Computed values

Within LDA (VWN), Pt1 Ta5 [No. 65] is found to have a near-Fermi-level density of states (DOS, window half-width ≈ 0.2 eV) of 0.782 states/eV per atom. Within hybrid DFT (HSE06), As1 Ga3 In1 P1 Sb2 [No. 25] is found to have a longest P–neighbour distance in the first coordination sphere of 2.566 Å. Within DD-RSH-CAM+SOC, F1 La1 O3 Te1 [No. 2] is found to have a calculated VBM–CBM gap of 6.77 eV. MnRhPtAl [F-43m] was studied in r2SCAN+rVV10, where its formation energy per atom equals -0.90 eV/atom. Cd1 O4 Sn1 Zn1 [No. 74] was studied in hybrid DFT (HSE06), where its calculated VBM–CBM gap equals 2.19 eV. Hf1 K2 O6 Te1 [No. 225] was studied in r2SCAN+D3(BJ) (remark: doubtful), where its direction-averaged hole mass m$_{h}$ (harmonic mean) equals 1.437 m_0. Ac1 Br1 Mg1 Si1 [No. 166] (at the lattice parameters of MgAcGeBr) was studied in r2SCAN+D3(BJ) (remark: without LO-TO splitting), where its highest phonon wavenumber at q = 0 (without LO–TO splitting) equals 329 cm⁻¹. BaCuYSe3 [P21/m] was studied in HSEsol, where its calculated minimum direct band gap equals 1.373 eV. Within r2SCAN+D3(BJ)-ATM, Li2LaGaO4 [I-42m] (on the lattice of Li2LaAlO4) is found to have a lowest optical-branch frequency at the BZ center (negative for an imaginary mode) of 179.0 cm⁻¹, a mean electronic dielectric constant ε$_{∞}$ of 3.771, a static refractive index n(0) averaged over directions of 1.942 and a birefringence (n$_{e}$ − n$_{o}$) of 0.021. Within PBEsol on HSE06 bands+SOC, TiSiC2 [P-4m2] (remark: doubtful) is found to have a basal-plane μ$_{p}$ at room temperature of 208.7 cm²/(V s), a hole mobility μ$_{h}$ along [001] at room temperature of 346.0 cm²/(V s), a longitudinal hole mobility μ$_{h}$ (along the stress, T = 300 K) of 346.0 cm²/(V s) and an average μ$_{h}$ normal to the stress axis at room temperature of 208.7 cm²/(V s). Cd1 Mg2 Se2 Te1 [No. 36] (under uniaxial strain of -2% in the [100] direction) was studied in DFT (r2SCAN), where its static dielectric constant κ equals 8.0. BeZn2Te3 [Cmc21] was studied in DFT (r2SCAN), where its formation energy per atom equals -0.52 eV/atom. Al2 Cu2 S2 Se1 Te1 [No. 8] was studied in r2SCAN+SOC, where its calculated minimum direct band gap equals 0.585 eV. Within PET-OMat-S (machine-learned potential), Al2 Ga2 P1 Sb3 [No. 160] is found to have a Hill shear modulus of 29.41 GPa, a VRH Young's modulus of 74.06 GPa, a second-order elastic constant C$_{11}$ of 93.45 GPa, a second-order elastic constant C$_{12}$ of 32.13 GPa, a second-order elastic constant C$_{13}$ of 25.78 GPa and a second-order elastic constant C$_{33}$ of 107.1 GPa. Mg1 Pb1 S1 Se1 [No. 115] was studied in hybrid DFT (HSE06), where its calculated minimum direct band gap equals 1.558 eV. Cd1 Mg1 S2 [No. 31] (under uniaxial strain of -2.4% in the [001] direction) was studied in DFT (PBEsol) (remark: without LO-TO splitting), where its highest phonon wavenumber at q = 0 (without LO–TO splitting) equals 348 cm⁻¹.